Cs3Na9(BO3)4 in Cm, no. 8
functional: r²SCAN
density: 3.57 g/cm³
energy above competing phases: 13 meV/atom
cohesive energy: 4.64 eV/atom

Li3Mg2TaO6 in Fddd
functional: r²SCAN
density: 5.18 g/cm³
cohesive energy: 5.57 eV/atom

weberite-type Sm3TaO7 in Cmcm, no. 63
functional: PBE0
density: 8.12 g/cm³
energy above competing phases: 15 meV/atom

B3S3F3 in P63/m
functional: optB86b-vdW
density: 1.72 g/cm³

TiO(SeO4) in P4/n, no. 85
functional: r²SCAN+U+rVV10
density: 4.21 g/cm³
energy above competing phases: 35 meV/atom

Th10Pt8Sn5 in I4/mcm
functional: r²SCAN
density: 12.80 g/cm³
energy above competing phases: 33 meV/atom
cohesive energy: 6.38 eV/atom
states at Fermi level: 0.54 per eV per atom

Fe2SiB2 in P4/mbm, no. 127
functional: r²SCAN
density: 6.32 g/cm³
energy above competing phases: 137 meV/atom
cohesive energy: 5.38 eV/atom
states at Fermi level: 0.33 per eV per atom

ordered Sn0.75Ge0.25O2 in C2/c, no. 15
functional: r²SCAN
density: 6.91 g/cm³
energy above competing phases: 32 meV/atom
cohesive energy: 4.82 eV/atom